Calculations on H2 on the Ru(10-15) surface at a 2,4-dimethylpentadienyl precoverage of 1.8 nm⁻² (1.69 nm² cell, dmpd: 2,4-dimethylpentadienyl) with optB88-vdW//rev-vdW-DF2 (remark: the same calculation in rev-vdW-DF2 missed its lab check on clean surfaces; an adsorbed state may be short-lived; it may split as it lands) yield an adsorption energy E_ads (negative = bound) of -0.47 eV.